Rb4SiO4 in C2/c by HSE06 hybrid DFT -> calculated VBM–CBM gap 4.15 eV
tetragonal Au₉AgPd₂ in P4/mmm by r2SCAN meta-GGA -> formation energy per atom -0.08 eV atom⁻¹
monoclinic IrRhSr₂O₆ in C2/m by r2SCAN meta-GGA -> Rh 4d orbital occupancy per atom 7.1, EF-referenced center of mass of the occupied Rh 4d partial DOS -3.06 eV, Ir 5d orbital occupancy per atom 6.6, EF-referenced center of mass of the occupied Ir 5d partial DOS -3.87 eV, O 2p orbital occupancy per atom 5.0, EF-referenced center of mass of the occupied O 2p partial DOS -3.87 eV
monoclinic C₁₂H₁₅NO₅ in P2₁ by r²SCAN+rVV10 -> elastic constant C44 3.4 GPa, elastic constant C55 12.0 GPa, elastic constant C66 0.9 GPa, elastic constant C15 1.4 GPa, elastic constant C25 -2.4 GPa, elastic constant C35 1.2 GPa
monoclinic BiAgBr₄ in P2/m by r²SCAN+rVV10 -> effective mass of electrons along the crystallographic b axis 0.26 m0, conduction-band effective mass 6° off the bc-plane normal 0.77 m0, effective mass of electrons at an angle of 6° to the crystallographic c axis 1.9 m0
monoclinic DyCuTe₂O₆Cl in P2₁/c by HSE06 hybrid DFT (remark: 4f levels left out) -> calculated VBM–CBM gap 3.85 eV
orthorhombic InLaSe₂ in Amm2 by r²SCAN+rVV10 shifted to the HSE06 gap -> long-wavelength limit of the optical refractive index n∞ 3.81, ε_inf 14.5, n at 589 nm 4.09, optical birefringence (λ → ∞) 0.968, birefringence at 589 nm 0.655, direct absorption onset at α = 1 μm⁻¹ 0.79 eV
BaCuSb in P63/mmc by r²SCAN+rVV10 -> formation energy per atom -0.84 eV atom⁻¹
CaTiSe3 in P63/mmc by r²SCAN+rVV10 -> real permittivity ε′ at 633 nm 4.0, optical dielectric constant (imaginary part, 633 nm) 8.3
tetragonal BiInZr in I4/mmm by r²SCAN+rVV10 -> imaginary part of the interband dielectric function at 3 eV 19, imaginary part of the interband dielectric function at 5 eV 8.9
C16H10AgClN4O6 in P-1 by HSE06 hybrid DFT -> calculated Eg (direct) 3.51 eV, calculated band gap including spin-orbit coupling 3.46 eV
orthorhombic PdHg₂F₄ in Immm by r²SCAN+rVV10 -> DOS effective mass md* of the conduction band 4.0 m0, effective density of states for electrons at T = 300 K 2e+20 cm^-3, splitting between the lowest and second-lowest conduction bands 0.96 eV, mh 0.94 m0, density-of-states mass md* for holes 1.5 m0, Nv at 300 K 4.7e+19 cm^-3
orthorhombic SnCu₂Zr₂ in Cmmm by r2SCAN meta-GGA -> Sn 5p orbital occupancy per atom 3.1, EF-referenced center of mass of the occupied Sn 5p partial DOS -3.13 eV
monoclinic C₂H₆CdCl₂N₁₀ in P2₁/c by r²SCAN+rVV10 -> average volume of cadmium atoms by Bader partitioning 15.3 Å3, average volume of carbon atoms by Bader partitioning 4.8 Å3, average volume of nitrogen atoms by Bader partitioning 13.4 Å3, average volume of hydrogen atoms by Bader partitioning 2.8 Å3, average volume of chlorine atoms by Bader partitioning 30.7 Å3
trigonal Mg₂PbCl₆ in P3̄1m by r²SCAN + SOC -> hole-band spin splitting 0.00 meV, valence-band linear Rashba/Dresselhaus spin-splitting coefficient 0.00 eV Å, spin splitting ΔCB 0.00 meV, conduction-band spin-splitting constant α 0.00 eV Å
magnesium oxide (MgO) by HSE06 hybrid DFT -> calculated VBM–CBM gap 6.54 eV; vs experiment: band gap 7.8 eV (direct)
monoclinic Bi₃SbS₆ in P2₁/m by r²SCAN+rVV10 -> in-plane conduction-band effective mass 0.26 m0, DOS effective mass md* of the conduction band 0.59 m0, effective density of states for electrons at T = 300 K 1.1e+19 cm^-3, splitting between the lowest and second-lowest conduction bands 0.26 eV, mh 1.5 m0, in-plane hole effective mass 1.4 m0
monoclinic PaCrBa₂S₆ in P2₁/c by r2SCAN meta-GGA -> DOS effective mass md* of the conduction band 9.1 m0, effective density of states for electrons at T = 300 K 6.9e+20 cm^-3, energy difference from the first conduction band to the next with the same spin 0.00 eV, mh 1.9 m0, density-of-states mass md* for holes 4.8 m0, Nv at 300 K 2.7e+20 cm^-3
Ag13In5 in Pm by r2SCAN meta-GGA -> volume 18.8 Å3/atom
Rh2ZrSn in Pmmn by r2SCAN meta-GGA -> principal EFG component Vzz at the Rh site 3.41 ×10²¹ V/m², quadrupole asymmetry parameter for rhodium 0.64, principal EFG component Vzz at the Zr site 0.12 ×10²¹ V/m², quadrupole asymmetry parameter for zirconium 0.33, Zr quadrupolar coupling constant CQ (absolute value) 0.497 MHz, highest Zr NQR frequency 0.146 MHz
monoclinic Tl₃Cs₂Br₅ in C2/m by r²SCAN + SOC -> hole-band spin splitting 0.00 meV, valence-band linear Rashba/Dresselhaus spin-splitting coefficient 0.00 eV Å, spin splitting ΔCB 0.00 meV, conduction-band spin-splitting constant α 0.00 eV Å
tetragonal Ga₈NiY₂ in P4/mmm by r2SCAN meta-GGA -> Fermi-level DOS projected onto Y 4d orbitals (per eV per Y atom) 0.38, Fermi-level DOS projected onto Ni 3d orbitals (per eV per Ni atom) 0.37, Fermi-level DOS projected onto Ga 4s orbitals (per eV per Ga atom) 0.069, Fermi-level DOS projected onto Ga 4p orbitals (per eV per Ga atom) 0.21
monoclinic SnMn₅Cl₁₂ in C2/m by r²SCAN+U+rVV10 -> formation energy per atom -1.53 eV atom⁻¹
Ga8Al in I4/mmm by r2SCAN meta-GGA -> Fermi-level DOS projected onto Ga 4s orbitals (per eV per Ga atom) 0.097, Fermi-level DOS projected onto Ga 4p orbitals (per eV per Ga atom) 0.25, Fermi-level DOS projected onto Al 3p orbitals (per eV per Al atom) 0.23
tetragonal Ga₅MnSc₂ in I4/mmm by r2SCAN meta-GGA -> B0 86 GPa
monoclinic manganese(II) tetrafluoroborate (Mn(BF₄)₂) in C2/m by r²SCAN+U+rVV10 -> formation energy per atom -3.00 eV atom⁻¹
orthorhombic yttrium oxycarbonate (Y₂O₂(CO₃)) in Cmcm by r2SCAN meta-GGA -> B0 139 GPa
rhombohedral Al₆Au₁₂Ag in R3̄ by r2SCAN meta-GGA -> lightness in the CIE L*a*b* color space 87, color coordinate a* 0.00, CIE b* 3, C* 3
hexagonal Nb₅Se₈ in P6₃/mmc by r2SCAN meta-GGA -> formation energy per atom -1.04 eV atom⁻¹
cubic VAg₃Se₄ in P4̄3m by r²SCAN+rVV10 -> Pugh's ratio B/G 3.16, speed of sound (longitudinal) 2.59 km/s, sound velocity vT (shear mode) 1.22 km/s, mean sound speed 1.38 km/s, T_Debye 135 K, minimal lattice thermal conductivity (k_min) 0.30 W/(m K)
tetragonal Sr₄NTe₂ in I4/mmm by r²SCAN+rVV10 -> hyperbolic bandwidth 0.09 eV, average interband ε₂ between 800 and 2500 nm 6.6
tetragonal Al₈Mn₄Hf in I4/mmm by r2SCAN meta-GGA -> absorption cross section per particle volume (C_abs/V) for a small sphere immersed in water, 400 to 700 nm 16 μm²/μm³, absorption cross section per particle volume (C_abs/V) for a small sphere immersed in water, 700 to 1350 nm 5.5 μm²/μm³